- SrMgSn2Al (space group I-4m2): BEEF-vdW c-axis resistivity scaling figure of merit (ρ0λ) 14.10 10⁻¹⁶ Ω m²